Formula & Space group & Case & experimental value & Theory & Result \\
\hline
tetragonal La$_5$AsTe$_4$ & I4/mmm, no. 139 & - & - & DFT (r2SCAN) & volume 33.4 Å3/atom \\
hexagonal diamond elemental silicon & P6$_3$/mmc, no. 194 & (20$\bar{2}$1)-oriented surface & Si (Fd-3m): surface energy 1.23 J/m² ({111} implied) & DFT (r2SCAN) & surface formation energy 1.43 J/m² \\